formula, system, theory, remark, thermodynamic threshold (T = 0 K) [eV]
the gas-phase dissociative ionization e⁻ + P(OH)(OiPr)2 → P(OiPr)2 + OH⁺ + 2 e⁻, -, B2GP-PLYP-D3(BJ)//ωB97X-D3(BJ), not checked against measurements, 17.30
the gas-phase dissociative ionization e⁻ + SiEt(NMe2)2 → SiEt(NMe2) + NMe2⁺ (rearranged) + 2 e⁻, -, B2GP-PLYP-D3(BJ)//ωB97X-D3(BJ), not checked against measurements, 8.02
"gas-phase dissociative ionization e⁻ + Co(MeCp)(C4H6) → Co(MeCp)⁺ + 1,3-C4H6 + 2 e⁻", ligand: butadiene, B2GP-PLYP-D3(BJ)//ωB97X-D3(BJ), not checked against measurements; the double hybrid and the other functionals disagree, 10.37
gas-phase dissociative ionization e⁻ + Cu(nacnac)(CNMe) → Cu(nacnac)⁺ + CNMe + 2 e⁻, "CNMe: methyl isocyanide, nacnac: N,N'-dimethyl-2,4-pentanediiminato", ωB97M-V//ωB97X-D3(BJ), not checked against measurements, 8.01
gas-phase dissociative ionization e⁻ + AlMe2(iPr-amd) → AlMe2⁺ + iPr-amd + 2 e⁻, "iPr-amd: N,N'-diisopropylacetamidinato", ωB97M-V//ωB97X-D3(BJ), not checked against measurements, 11.32
gas-phase dissociative electron attachment e⁻ + CrO2(OEt)2 → CrO2(OEt) + OEt⁻, -, r2SCAN-D4//ωB97X-D3(BJ), not checked against measurements; the double hybrid and the other functionals disagree, 1.82
reaction Cr(CO)4(N2)(g) + e⁻ → Cr(CO)4⁻(g) + N2⁺(g) + e⁻, -, PBE0-D3(BJ)//ωB97X-D3(BJ), not checked against measurements, 14.88
"electron-induced cleavage of a free B(CF3)2 molecule into neutral B(CF3), the CF3⁺ fragment ion and 2 outgoing electrons", -, CCSD(T)//ωB97X-D3(BJ), not checked against measurements, 12.15
gas-phase dissociative electron attachment e⁻ + InBr3(NCMe) → InBr2(NCMe)⁻ (as loosely held pieces) + Br, NCMe: acetonitrile, CCSD(T)//ωB97X-D3(BJ), not checked against measurements, 0.14
gas-phase dissociative electron attachment e⁻ + SbH2(OSiMe3) → SbH2 + OSiMe3⁻, -, CCSD(T)//ωB97X-D3(BJ), not checked against measurements, 0.47
the gas-phase dissociative ionization e⁻ + WCl3Br2 → WCl3Br⁺ + Br + 2 e⁻, -, CCSD(T)//ωB97X-D3(BJ), not checked against measurements; some of this molecule's thresholds have a large triples correction, 10.12
gas-phase dissociative ionization e⁻ + MnCp(CO)(NCMe) → Mn(CO)(NCMe)⁺ (rearranged) + Cp + 2 e⁻, NCMe: acetonitrile, B2GP-PLYP-D3(BJ)//ωB97X-D3(BJ), not checked against measurements; a ground state's spin is unsure; spin-contaminated, 8.48